[HSE06 ΔSCF on r²SCAN+rVV10 geometries] α-cristobalite SiO2(101) with 4.9 single silanols per nm², C atom (in C9H17HfN2O3; bonded to H and 2 C; C-C 1.34 to 1.48 Å) of the adsorbed product of the step O-Hf(C5H5)(NMe2)2* + O3 → O-Hf(NMe2)2(C5H5O3)* (earlier: HfCp(NMe2)3 binds at O-H and loses NMe2 as HNMe2), coverage 0.61 per nm² (remark: not checked against measurements; the product may have lower forms): carbon 1s core-electron binding energy shift (ΔCEBE) relative to C bonded to H, 2 C and Hf in tris(dimethylamino)cyclopentadienyl hafnium vapor = 0.11 eV